DD-PBE0 on HSE06 geometries run on baddeleyite (zirconium oxide), substitutional rhodium impurity at the zirconium site (RhZr), charge +1, spin 1, about C1 symmetry, nucleus: Zr with 7 O at 2.03 to 2.32 Å, 3.45 Å from the atom with the most spin (remark: not checked against measurements) finished: quadrupole coupling eQVzz/h of ⁹¹Zr = -20.3 MHz